Simulation summary

At the a collision-limit estimate on ωB97M-V//PBE0-D3(BJ) level, the gas-phase reaction GaMe2(OSiH3) → GaMe(OSiH3) + Me (remark: not checked against measurements) shows a log10 of an upper bound on the high-pressure rate constant in s⁻¹ (200 °C) of -16.8, a log10 of an upper bound on the high-pressure rate constant in s⁻¹ (300 °C) of -10.7 and a log10 of an upper bound on the high-pressure rate constant in s⁻¹ (400 °C) of -6.5.
At the a collision-limit estimate on ωB97M(2)//PBE0-D3(BJ) level, the gas-phase reaction GeCl3(NEt2) → GeCl3 + NEt2 (remark: not checked against measurements) shows a log10 of an upper bound on the high-pressure rate constant in s⁻¹ (200 °C) of -14.5, a log10 of an upper bound on the high-pressure rate constant in s⁻¹ (300 °C) of -8.5 and a log10 of an upper bound on the high-pressure rate constant in s⁻¹ (400 °C) of -4.3.
At the a collision-limit estimate on CCSD(T)//PBE0-D3(BJ) level, the gas-phase reaction SeFCl → SeCl + F (remark: not checked against measurements) shows a log10 of an upper bound on the high-pressure rate constant in s⁻¹ (200 °C) of -19.2, a log10 of an upper bound on the high-pressure rate constant in s⁻¹ (300 °C) of -13.1 and a log10 of an upper bound on the high-pressure rate constant in s⁻¹ (400 °C) of -8.8.
According to a collision-limit estimate on ωB97M-V//PBE0-D3(BJ), the gas-phase reaction LaCp2(iPr) → LaCp2 + iPr (remark: not checked against measurements) has a log10 of an upper bound on the high-pressure rate constant in s⁻¹ (200 °C) of -7.6, a log10 of an upper bound on the high-pressure rate constant in s⁻¹ (300 °C) of -2.8 and a log10 of an upper bound on the high-pressure rate constant in s⁻¹ (400 °C) of 0.5.
At the a collision-limit estimate on CCSD(T)//PBE0-D3(BJ) level, the gas-phase reaction CoCp(CO)(NMe3) → CoCp(CO) + NMe3 (remark: not checked against measurements; a ground state's spin is unsure; a large T1 diagnostic) shows a log10 of an upper bound on the high-pressure rate constant in s⁻¹ (200 °C) of 10.0, a log10 of an upper bound on the high-pressure rate constant in s⁻¹ (300 °C) of 11.4 and a log10 of an upper bound on the high-pressure rate constant in s⁻¹ (400 °C) of 12.3.
According to a collision-limit estimate on CCSD(T)//PBE0-D3(BJ), the gas-phase reaction InMe2(acac) → InMe(acac) + Me (acac: acetylacetonato) (remark: not checked against measurements) has a log10 of an upper bound on the high-pressure rate constant in s⁻¹ (200 °C) of -12.1, a log10 of an upper bound on the high-pressure rate constant in s⁻¹ (300 °C) of -6.8 and a log10 of an upper bound on the high-pressure rate constant in s⁻¹ (400 °C) of -3.0.
At the a collision-limit estimate on ωB97M(2)//PBE0-D3(BJ) level, the gas-phase reaction ZrMe(OMe)3 → Zr(OMe)3 + Me (remark: not checked against measurements) shows a log10 of an upper bound on the high-pressure rate constant in s⁻¹ (200 °C) of -14.1, a log10 of an upper bound on the high-pressure rate constant in s⁻¹ (300 °C) of -8.4 and a log10 of an upper bound on the high-pressure rate constant in s⁻¹ (400 °C) of -4.3.
According to a collision-limit estimate on PBE0-D3(BJ), the gas-phase reaction La(tBu)3 → La(tBu)2 + tBu (remark: not checked against measurements) has a log10 of an upper bound on the high-pressure rate constant in s⁻¹ (200 °C) of -4.3, a log10 of an upper bound on the high-pressure rate constant in s⁻¹ (300 °C) of 0.0 and a log10 of an upper bound on the high-pressure rate constant in s⁻¹ (400 °C) of 2.9.
At the a collision-limit estimate on ωB97M-V//PBE0-D3(BJ) level, the gas-phase reaction Ir(allyl)(C2H4)2 → Ir(C2H4)2 + allyl (remark: not checked against measurements) shows a log10 of an upper bound on the high-pressure rate constant in s⁻¹ (200 °C) of -8.8, a log10 of an upper bound on the high-pressure rate constant in s⁻¹ (300 °C) of -3.8 and a log10 of an upper bound on the high-pressure rate constant in s⁻¹ (400 °C) of -0.4.
At the a collision-limit estimate on ωB97M(2)//PBE0-D3(BJ) level, the gas-phase reaction AlF3(SMe2) → AlF3 + Me2S (remark: not checked against measurements) shows a log10 of an upper bound on the high-pressure rate constant in s⁻¹ (200 °C) of 4.0, a log10 of an upper bound on the high-pressure rate constant in s⁻¹ (300 °C) of 6.4 and a log10 of an upper bound on the high-pressure rate constant in s⁻¹ (400 °C) of 8.0.
At the a collision-limit estimate on ωB97M-V//PBE0-D3(BJ) level, the gas-phase reaction Co(MeCp)2 → Co(MeCp) + MeCp (remark: not checked against measurements; unsure, as CCSD(T) disagrees; a ground state's spin is unsure) shows a log10 of an upper bound on the high-pressure rate constant in s⁻¹ (200 °C) of -17.7, a log10 of an upper bound on the high-pressure rate constant in s⁻¹ (300 °C) of -11.0 and a log10 of an upper bound on the high-pressure rate constant in s⁻¹ (400 °C) of -6.3.
At the a collision-limit estimate on r²SCAN-D4//PBE0-D3(BJ) level, the gas-phase reaction SnH3(NMe2) → SnH3 + NMe2 (remark: not checked against measurements) shows a log10 of an upper bound on the high-pressure rate constant in s⁻¹ (200 °C) of -6.0, a log10 of an upper bound on the high-pressure rate constant in s⁻¹ (300 °C) of -1.7 and a log10 of an upper bound on the high-pressure rate constant in s⁻¹ (400 °C) of 1.2.
According to a collision-limit estimate on PBE0-D3(BJ), the gas-phase reaction In(hfac)3 → In(hfac)2 + hfac (hfac: hexafluoroacetylacetonato) (remark: not checked against measurements) has a log10 of an upper bound on the high-pressure rate constant in s⁻¹ (200 °C) of -19.5, a log10 of an upper bound on the high-pressure rate constant in s⁻¹ (300 °C) of -12.2 and a log10 of an upper bound on the high-pressure rate constant in s⁻¹ (400 °C) of -7.1.
At the a collision-limit estimate on r²SCAN-D4//PBE0-D3(BJ) level, the gas-phase reaction Fe(CO)4(NH3) → Fe(CO)3(NH3) + CO (remark: not checked against measurements; a ground state's spin is unsure) shows a log10 of an upper bound on the high-pressure rate constant in s⁻¹ (200 °C) of 3.6, a log10 of an upper bound on the high-pressure rate constant in s⁻¹ (300 °C) of 6.3 and a log10 of an upper bound on the high-pressure rate constant in s⁻¹ (400 °C) of 8.2.
According to a collision-limit estimate on CCSD(T)//PBE0-D3(BJ), the gas-phase reaction YCl3(PMe3) → YCl3 + PMe3 (remark: not checked against measurements) has a log10 of an upper bound on the high-pressure rate constant in s⁻¹ (200 °C) of 2.4, a log10 of an upper bound on the high-pressure rate constant in s⁻¹ (300 °C) of 5.2 and a log10 of an upper bound on the high-pressure rate constant in s⁻¹ (400 °C) of 7.1.
At the a collision-limit estimate on r²SCAN-D4//PBE0-D3(BJ) level, the gas-phase reaction [GaCl2(OiPr)]2 → 2 GaCl2(OiPr) (remark: not checked against measurements) shows a log10 of an upper bound on the high-pressure rate constant in s⁻¹ (200 °C) of -4.6, a log10 of an upper bound on the high-pressure rate constant in s⁻¹ (300 °C) of -0.1 and a log10 of an upper bound on the high-pressure rate constant in s⁻¹ (400 °C) of 3.1.
At the a collision-limit estimate on PBE0-D3(BJ) level, the gas-phase reaction TeMePh → TeMe + Ph (remark: not checked against measurements; spin-orbit coupling is treated only roughly) shows a log10 of an upper bound on the high-pressure rate constant in s⁻¹ (200 °C) of -10.3, a log10 of an upper bound on the high-pressure rate constant in s⁻¹ (300 °C) of -5.3 and a log10 of an upper bound on the high-pressure rate constant in s⁻¹ (400 °C) of -1.8.
According to a collision-limit estimate on ωB97M(2)//PBE0-D3(BJ), the gas-phase reaction Ca(NEt2)2 → Ca(NEt2) + NEt2 (remark: not checked against measurements) has a log10 of an upper bound on the high-pressure rate constant in s⁻¹ (200 °C) of -11.1, a log10 of an upper bound on the high-pressure rate constant in s⁻¹ (300 °C) of -5.8 and a log10 of an upper bound on the high-pressure rate constant in s⁻¹ (400 °C) of -2.1.
At the a collision-limit estimate on ωB97M-V//PBE0-D3(BJ) level, the gas-phase reaction Ni(CO)3 → Ni(CO)2 + CO (remark: not checked against measurements) shows a log10 of an upper bound on the high-pressure rate constant in s⁻¹ (200 °C) of 4.1, a log10 of an upper bound on the high-pressure rate constant in s⁻¹ (300 °C) of 6.5 and a log10 of an upper bound on the high-pressure rate constant in s⁻¹ (400 °C) of 8.2.
At the a collision-limit estimate on ωB97M-V//PBE0-D3(BJ) level, the gas-phase reaction Ge(Me-amd)2 → Ge(Me-amd) + Me-amd (Me-amd: N,N'-dimethylacetamidinato) (remark: not checked against measurements) shows a log10 of an upper bound on the high-pressure rate constant in s⁻¹ (200 °C) of -12.2, a log10 of an upper bound on the high-pressure rate constant in s⁻¹ (300 °C) of -6.4 and a log10 of an upper bound on the high-pressure rate constant in s⁻¹ (400 °C) of -2.4.
At the a collision-limit estimate on CCSD(T)//PBE0-D3(BJ) level, the gas-phase reaction SiMe3(SiH3) → SiMe2(SiH3) + Me (remark: not checked against measurements) shows a log10 of an upper bound on the high-pressure rate constant in s⁻¹ (200 °C) of -21.4, a log10 of an upper bound on the high-pressure rate constant in s⁻¹ (300 °C) of -14.4 and a log10 of an upper bound on the high-pressure rate constant in s⁻¹ (400 °C) of -9.4.
At the a collision-limit estimate on ωB97M(2)//PBE0-D3(BJ) level, the gas-phase reaction Ti(NCO)4 → Ti(NCO)3 + NCO (remark: not checked against measurements) shows a log10 of an upper bound on the high-pressure rate constant in s⁻¹ (200 °C) of -25.2, a log10 of an upper bound on the high-pressure rate constant in s⁻¹ (300 °C) of -17.4 and a log10 of an upper bound on the high-pressure rate constant in s⁻¹ (400 °C) of -11.9.
At the a collision-limit estimate on ωB97M-V//PBE0-D3(BJ) level, the gas-phase reaction Fe(C2H4)(CO)4 → Fe(CO)4 + C2H4 (remark: not checked against measurements; unsure, as CCSD(T) disagrees; a ground state's spin is unsure) shows a log10 of an upper bound on the high-pressure rate constant in s⁻¹ (200 °C) of 7.5, a log10 of an upper bound on the high-pressure rate constant in s⁻¹ (300 °C) of 9.6 and a log10 of an upper bound on the high-pressure rate constant in s⁻¹ (400 °C) of 11.1.
At the a collision-limit estimate on ωB97M(2)//PBE0-D3(BJ) level, the gas-phase reaction WO2I2 → WO2I + I (remark: not checked against measurements) shows a log10 of an upper bound on the high-pressure rate constant in s⁻¹ (200 °C) of -17.8, a log10 of an upper bound on the high-pressure rate constant in s⁻¹ (300 °C) of -11.7 and a log10 of an upper bound on the high-pressure rate constant in s⁻¹ (400 °C) of -7.4.